Computed values

Au2SiS3 (space group Cmc21), on the lattice of Ag2SiS3 | PBEsol | mean distance to the nearest neighbour 2.183 Å | mean distance from the Au site to its 4 nearest neighbours 2.716 Å
Mg4Ta2O9 (space group No. 176) | SevenNet-l3i5 (machine-learned potential) | lowest optical phonon at the zone centre (negative if imaginary) -131.5 cm⁻¹
MgHgZn2Te4 (space group No. 156), -3% (0001) biaxial strain | PBEsol+D3(BJ) | theoretical band gap 0.34 eV
Cd3Hg2Se5 (space group R3m) | Stillinger-Weber (force field) | lowest optical phonon at the zone centre (negative if imaginary) 32.66 cm⁻¹
HfGe2 (space group No. 180) | HSE06 | density of states within about 0.2 eV of the Fermi level 0.301 states/eV per atom
IrRu (space group No. 12) | HSE06 | theoretical band gap 0.00 eV
PbSn4S5 (space group No. 166) | rSCAN | theoretical band gap 0.00 eV
Hg2Zn3S3Te2 (space group No. 160) | r2SCAN0 | theoretical band gap 0.72 eV
Sc2ZnAl3 (space group No. 25) | r2SCAN+SOC (remark: doubtful: it includes the strain energy of another functional's geometry) | formation energy -0.51 eV per atom
La2TiNbGe2 (space group P-4m2), +1% biaxial strain in the (001) plane | AM05 | volume 22.7 Å³ per atom
Ti3C2Sn MAX phase (space group P63/mmc) | r2SCAN+SOC | density of states within about 0.4 eV of the Fermi level 0.326 states/eV per atom
Pd7Sn (space group No. 225) | rev-vdW-DF2 (remark: doubtful: it includes the strain energy of another functional's geometry) | formation energy -0.17 eV per atom